We ran r2SCAN on a (110)-oriented slab of VTlCs2F6 (roughly 13 Å in thickness, outermost F sites occupied by H) (remark: doubtful: the cell isn't fully relaxed) and found that its ionization energy is 3.5 eV.
When In2CuPSe2 (100) (space group No. 119) (4.1 Å thick film) is calculated with r2SCAN, the ionization energy is 4.8 eV.
We ran HSE06 on the (11-20) surface of In3GaPAs3 (space group P3m1) (4.2 Å film) and found that its ionization energy is 5.9 eV.
We ran r2SCAN on CuRbTe3 (001) (space group No. 15) (7.7 Å thick film) and found that its ionization energy is 4.8 eV.